DFT results

When K2GeS6O21 (space group P-3) is calculated with r²SCAN, the conduction-band density-of-states effective mass is 2.3 m_0, the conduction-band effective DOS at 300 K is 8.7e+19 cm^-3, the energy difference between the first and second conduction bands is 0.04 eV, the hole effective mass is 16 m_0, the hole DOS mass mdh is 12 m_0 and the effective density of states in the valence band at 300 K is 9.8e+20 cm^-3.